Simulation summary

[AM05] HfLiNi in I4mm: V/N = 14.8 Å^3/atom
[WC] Hf2Ti3Pt in R-3m (remark: doubtful: it includes the strain energy of another functional's geometry): formation energy = -0.44 eV/atom